Calculated properties

## ZnTlAlSe3Te (P1, triclinic)
rVV10 results
remark: doubtful: it includes the strain energy of another functional's geometry
enthalpy of formation: -0.47 eV/atom

## NaMg2AlS4 (I-42m, tetragonal)
HSE06 results
enthalpy of formation: -1.45 eV/atom

## Fr3TeSe (P-6, hexagonal)
PET-MAD-S 1.6 (machine-learned potential) results
remark: doubtful
enthalpy of formation: -1.09 eV/atom

## Zr2W (C2/m, monoclinic)
HSE06 results
enthalpy of formation: 0.15 eV/atom

## TiZn (Cmmm, orthorhombic)
RPA@r²SCAN results
enthalpy of formation: -0.19 eV/atom

## Zn3GaAlO6 (R3m, rhombohedral)
HSE06 results
enthalpy of formation: -1.91 eV/atom

## CuInGeTe3Se (P1, triclinic)
HSE06 results
enthalpy of formation: -0.31 eV/atom

## Pt4Al3GaGe4 (P-43m)
PET-MAD-S 1.6 (machine-learned potential) results
enthalpy of formation: -0.64 eV/atom